First-principles data

With ωB97X-D3(BJ), we obtain for an intermediate formed when TiBr4 undergoes gas-phase ligand exchange with BCl3 to yield TiBr3Cl and BBrCl2 (2S+1 = 1, both reactant-side and product-side bonds present) a Ti-Br distance (bond that the reaction breaks) of 2.54 Å, a Ti-Br Mayer bond order (bond that the reaction breaks) of 0.71, a B-Cl distance (bond that the reaction breaks) of 1.92 Å, a B-Cl Mayer bond order (bond that the reaction breaks) of 0.84, a Ti-Cl distance (bond that the reaction forms) of 2.47 Å and a Ti-Cl Mayer bond order (bond that the reaction forms) of 0.61.
Calculations on gaseous TiBr2 (name: titanium dibromide) with ωB97X-D3(BJ) yield a Ti-Br distance (center to ligand) of 2.393 Å and a Br-Ti-Br angle of 180 degrees.
With ωB97X-D3(BJ), we obtain for the insertion TiBr4(g) + SiCl2(g) → Ti(SiBrCl2)Br3(g) a Ti-Br distance (reacting bond in the first reactant) of 2.30 Å, a Ti-Br Mayer bond order (reacting bond in the first reactant) of 1.24 and a Hirshfeld charge on the Ti in the first reactant of 0.30 e.
Calculations on the gas-phase silylation TS for TiBr4 + SiHCl3 → Ti(SiCl3)Br3 + HBr (singlet reaction channel) with ωB97X-D3(BJ) yield a Ti-Br distance (breaking bond) of 2.65 Å, a Ti-Br Mayer bond order (breaking bond) of 0.58, a H-Si distance (breaking bond) of 2.06 Å, a H-Si Mayer bond order (breaking bond) of 0.09, a Ti-Si distance (forming bond) of 2.66 Å and a Ti-Si Mayer bond order (forming bond) of 0.76.
With ωB97X-D3(BJ), we obtain for the pre-abstraction complex for TiBr4 + CH3 → TiBr3 + CH3Br (gas phase) (spin multiplicity 2) a Ti-Br distance (bond that the reaction breaks) of 2.32 Å, a Ti-Br Mayer bond order (bond that the reaction breaks) of 1.20, a C-Br distance (bond that the reaction forms) of 3.28 Å and a C-Br Mayer bond order (bond that the reaction forms) of 0.00.
Calculations on an intermediate formed when TiBr4 undergoes gas-phase ligand exchange with BH3 to yield TiHBr3 and BH2Br (2S+1 = 1, both reactant-side and product-side bonds present) with ωB97X-D3(BJ) yield a Ti-Br distance (bond that the reaction breaks) of 2.62 Å, a Ti-Br Mayer bond order (bond that the reaction breaks) of 0.53, a B-H distance (bond that the reaction breaks) of 1.25 Å, a B-H Mayer bond order (bond that the reaction breaks) of 0.70, a Ti-H distance (bond that the reaction forms) of 1.97 Å and a Ti-H Mayer bond order (bond that the reaction forms) of 0.26.
With ωB97X-D3(BJ), we obtain for the gas-phase silylation TS for TiBr4 + SiH2Cl2 → Ti(SiHCl2)Br3 + HBr (singlet reaction channel) a Ti-Br distance (breaking bond) of 2.66 Å, a Ti-Br Mayer bond order (breaking bond) of 0.60, a H-Si distance (breaking bond) of 2.07 Å, a H-Si Mayer bond order (breaking bond) of 0.10, a Ti-Si distance (forming bond) of 2.63 Å and a Ti-Si Mayer bond order (forming bond) of 0.77.
Calculations on gaseous TiBr3 (name: titanium tribromide) with ωB97X-D3(BJ) yield a Ti-Br distance (center to ligand) of 2.333 Å and a Br-Ti-Br angle of 120 degrees.
With ωB97X-D3(BJ), we obtain for the bimolecular gas-phase exchange TiBr4 + BCl3 → TiBr3Cl + BBrCl2 a Ti-Br distance (reacting bond in the first reactant) of 2.30 Å, a Ti-Br Mayer bond order (reacting bond in the first reactant) of 1.24, a Hirshfeld charge on the Ti in the first reactant of 0.30 e, a B-Cl distance (reacting bond in the second reactant) of 1.74 Å, a B-Cl Mayer bond order (reacting bond in the second reactant) of 1.33 and a Hirshfeld charge on the B in the second reactant of 0.16 e.